First-principles data

According to PBEsol, Hf<sub>2</sub>Cr<sub>2</sub>C<sub>3</sub> (C2/m, No. 12) has a compression modulus of 232 GPa. When MgGeO3 (ilmenite, R-3) is measured, the bulk modulus is 187 GPa (powder, isothermal, K' assumed 4, cubic anvil press XRD). At the r²SCAN level, magnesium metagermanate (MgGeO<sub>3</sub>) (Pbca, No. 61) shows a compression modulus of 118 GPa. At the r²SCAN level, Hf2CoPd (Fm-3m) shows a compression modulus of 153 GPa. At the PBEsol level, La2BiTe (I41/amd) shows a compression modulus of 58 GPa. According to r²SCAN, BaPbTi<sub>2</sub>O<sub>6</sub> (I4mm, No. 107) has a compression modulus of 88 GPa. At the r²SCAN level, MgSn<sub>2</sub>O<sub>5</sub> (Cmcm, No. 63) shows a compression modulus of 153 GPa. At the r²SCAN level, LaSb<sub>3</sub>O<sub>9</sub> (Cmcm, No. 63) shows a compression modulus of 150 GPa. At the r²SCAN level, half-Heusler MnCoSb (F-43m, No. 216) shows a compression modulus of 103 GPa. At the r²SCAN level, ZrTa<sub>2</sub>C<sub>2</sub> (Immm, No. 71) shows a compression modulus of 218 GPa. At the r²SCAN level, MnPd3Cu4 (Im-3m) shows a compression modulus of 162 GPa. At the r2SCAN+U level, Lu7HfW8O32 (P1) shows a compression modulus of 176 GPa. At the r²SCAN level, NdMnSi (P4/nmm, No. 129) shows a compression modulus of 75 GPa. According to r2SCAN+rVV10, Sr<sub>5</sub>In<sub>2</sub>Bi<sub>6</sub> (Pbam, No. 55) has a compression modulus of 33 GPa. According to r²SCAN, ZrOsP (Pnma, No. 62) has a compression modulus of 241 GPa. At the r2SCAN+rVV10 level, Dy<sub>3</sub>InSe<sub>2</sub> (Immm, No. 71) shows a compression modulus of 74 GPa. According to r²SCAN, V<sub>3</sub>Pd<sub>5</sub> (Pbam, No. 55) has a compression modulus of 168 GPa.